First-principles data

Q: What does PBEsol give for the band of the torsion of NH2 bonded to Hf (mixed with the bend of OH bonded to Hf and Si; one mode per cell) at the reacting site after the step O-HfBr3* + NH3 → O-HfBr2(NH2)* + HBr (earlier: HfBr4 binds at O-H and loses Br as HBr) on α-cristobalite SiO2(101) slab bearing 4.9 single silanols (≡Si-OH) per square nanometer of surface (computational cell 1.6 nm² in area) (remark: not checked against measurements; another conformer than in r2SCAN+rVV10; the product may have lower forms; less sure, as it couples to atoms that were held; rough, from few k-points)?
A: The infrared intensity (per cell, summed over both in-plane directions) is 13 km/mol.